PET-MAD-S 1.6 (machine-learned potential) run on CaPt₂GaSi (P4/nmm, No. 129) finished: ΔEf = -1.00 eV per atom
HSE06 run on Sr₂Mg₂ZnCu₃Si₄ (Cm, No. 8) finished: ΔEf = -0.25 eV per atom
PBEsol run on Cs₂IBr₃ (Cm, No. 8) finished: ΔEf = -1.40 eV per atom
r2SCAN run on La₂Ir₃Ni (R3̄m, No. 166) finished: ΔEf = -0.71 eV per atom
PET-OMat-S (machine-learned potential) run on AuCu6In2 (C2/m) finished: ΔEf = 0.00 eV per atom
r2SCAN run on AlIn₃S₄ (Pm, No. 6) (remark: doubtful: it relaxed to a cell whose proportions differ from the given one's by over 8%) finished: ΔEf = -0.77 eV per atom
MACE-MPA-0+D3(BJ) (machine-learned potential) run on Cs2Na4CuAgO4 (Cmmm) finished: ΔEf = -1.19 eV per atom
PBEsol run on Magnéli phase Ti₆O₁₁ (P1̄, No. 2) (remark: doubtful) finished: ΔEf = -3.10 eV per atom; vs measured: formation enthalpy -5248.1 kJ/mol (298 K)
OFR2 run on ThCr2Si2-type SrCo₂Si₂ (I4/mmm, No. 139) (remark: doubtful: it includes the strain energy of another functional's geometry) finished: ΔEf = -0.54 eV per atom
optPBE-vdW run on YNi₄Sb₂ (P4₂/mnm, No. 136) (remark: doubtful: it includes the strain energy of another functional's geometry) finished: ΔEf = -0.39 eV per atom
MS2 run on Al₄Ga₂AsP₅ (P1, No. 1) finished: ΔEf = -0.62 eV per atom
HSE06 run on Al₃Ga₃S₆TeSe₂ (Cm, No. 8) finished: ΔEf = -0.86 eV per atom
PBEsol run on ferroelectric CsH₂AsO₄ finished: ΔEf = -1.46 eV per atom
HSE06 run on Sc₅SbSe₄ (Immm, No. 71) (remark: doubtful: it includes the strain energy of another functional's geometry) finished: ΔEf = -1.61 eV per atom
r2SCAN run on NaZnHgGaO₄ (I4̄, No. 82) finished: ΔEf = -1.51 eV per atom
HSE06 run on Mg₂Pt₅P₂ (P4/mmm, No. 123) (remark: doubtful: it includes the strain energy of another functional's geometry) finished: ΔEf = -0.84 eV per atom
PBEsol run on CsBeBr₃ (Cmc2₁, No. 36) finished: ΔEf = -1.51 eV per atom
r2SCAN run on Ca₂ScSbO₆ (Fm3̄m, No. 225) finished: ΔEf = -2.89 eV per atom
r2SCAN run on Fe₃Co₄Ge₂ (P3̄m1, No. 164) finished: ΔEf = -0.17 eV per atom
PBEsol run on Zr₄Mn (I4/m, No. 87) finished: ΔEf = -0.03 eV per atom
MS-PBEl run on Hf₂Co₂In (P4/mbm, No. 127) (remark: doubtful: it includes the strain energy of another functional's geometry) finished: ΔEf = -0.37 eV per atom
HSE06 run on Mg₄Cd₅HgTe₁₀ (C222, No. 21) finished: ΔEf = -0.74 eV per atom
HSE06 run on AuAl (P6₃/mcm, No. 193) (remark: doubtful: it includes the strain energy of another functional's geometry) finished: ΔEf = -0.33 eV per atom; vs measured: AuAl (β): formation enthalpy -77.4 kJ/mol, or -0.401 eV/atom
PBEsol run on Ge₃Si₂C (P3m1, No. 156) finished: ΔEf = 0.39 eV per atom
optB88-vdW run on CoV₂S₄ (C2/m, No. 12) (remark: doubtful: it includes the strain energy of another functional's geometry) finished: ΔEf = -0.99 eV per atom
r2SCAN run on Ca₆MoWO₁₂ (R3̄, No. 148) finished: ΔEf = -3.03 eV per atom
HSE06 run on La₂Ni₂Ga (C2/c, No. 15) (remark: doubtful: it includes the strain energy of another functional's geometry) finished: ΔEf = -0.49 eV per atom
PBEsol run on Mg3RhAl3Si2 (P-62m) finished: ΔEf = -0.35 eV per atom
r2SCAN run on CoIr₂Cu₃Al₃ (Fmm2, No. 42) finished: ΔEf = -0.37 eV per atom
r2SCAN run on LaRh₂O₆ (P3̄1m, No. 162) finished: ΔEf = -1.70 eV per atom
PET-OMat-S (machine-learned potential) run on Hf2Zr3Ti5Zn10 (I4mm) finished: ΔEf = -0.22 eV per atom
SevenNet-0 (machine-learned potential) run on Y2RhAl4Ge2 (I4/mmm) finished: ΔEf = -0.79 eV per atom